Simulation summary

formula, symmetry, system, functional, mean nearest-neighbour distance [angstrom], distance between the top and bottom atomic planes of the slab [angstrom], separation of the closest pair of atoms [angstrom]
ZnMg5, "R32, rhombohedral", "(10-10) face, 9.2 Å thin film", r2SCAN, 2.865, 8.095, 2.712